Compound & Space group & System & Theory & Result \\
\hline
In$_3$Ir$_2$ & - & (0001) thin film, approximately 11 Å thick & HSE06 hybrid DFT & theoretical band-gap energy 0.00 eV \\
CaHfSiO5 & C2/c & - & r2SCAN meta-GGA & cell length a 6.738 Å; lattice parameter b 8.904 Å; c 7.367 Å; conventional unit-cell parameter β 113.5 deg \\